[r2SCAN+rVV10] GaN(10-10) passivated by one OH on each outermost Ga and one H on each outermost N, with 4.1 HCl per nm² adsorbed, 0.99 nm² cell (remark: a rebuilt layer, which a real surface needn't reach; from a provisional projection): ⟨ICOHP⟩ of H–N bonds, added H bound to 1 N = -9.35 eV, ICOBI-derived mean bond order of H–N bonds formed by added H having 1 N in the first coordination shell = 0.82